Simulation summary

Ir5Ni (P4/mmm) (+2% biaxial strain in the (110) plane) was studied in BEEF-vdW, where its volume equals 14.4 Å³ per atom.

WSnS$_2$Se$_2$ (P-3m1) was studied in r2SCAN+rVV10, where its volume equals 21.9 Å³ per atom.